[DFT-HSE06] monoclinic SrHfV₂O₈ (space group #12): E_form = -2.96 eV per atom
[SevenNet-l3i5 (machine-learned potential)] orthorhombic Sn₂OFBr (space group #67): lowest Γ-point phonon frequency excluding acoustic modes (imaginary reported as negative) = -31.82 cm^-1
[DFT-PBEsol] tetragonal PdNiGa₂ (space group #123): C13 = 153.6 GPa, C33 = 189.4 GPa, C44 = 63.72 GPa, isotropically averaged Drude plasma energy = 6.886 eV, basal-plane Drude plasma energy ħω_p = 6.929 eV, Drude plasma frequency for light polarized along c = 6.800 eV
[HSEsol] trigonal Zr₂Pd₄ZnAl (space group #164): V/N = 16.6 A^3/atom